## bare Ru(0001) surface relative to amorphous SiO₂ with 4.1 OH nm⁻², initial uptake of tricarbonyl(trimethylenemethane)ruthenium after the inhibitor thiophene (100 Pa; a layer with a one-molecule gap in each cell wherever it stays), precursor partial pressure 10 Pa
transition-state theory on r2SCAN+rVV10 (no better than guessing on published processes) results
remark: this method missed its lab check on sticking probabilities; first steps on ideal surfaces, not a film's selectivity; one patch of a glass that a learned potential made; the reference surface relaxed to a lower form; the slab has a lower form; this approach missed its lab check on selectivity; uptake on Ru(0001) is rough
log10[uptake rate on Ru(0001) / uptake rate on SiO₂] at 150 °C: 7.6